DFT results

We ran PBEsol on r²SCAN+rVV10 geometries on a free-standing (101) slab of tetragonal (P42/nmc) ZrO₂ with 6 cation layers (indexed on a 3.6 × 3.6 × 5.2 Å cell, 1×2 cell, bare, doped with 2 La for Zr and 1 O vacancy per 91 Å² cell, dopants in the middle layers) (remark: not checked against measurements; the doped film is only metastable) and found that its dopant solution energy (source: hexagonal La₂O₃, sink: monoclinic ZrO₂) is 0.189 eV per La and its absolute change on doping in the vacuum-level difference between the two faces is 0.10 eV.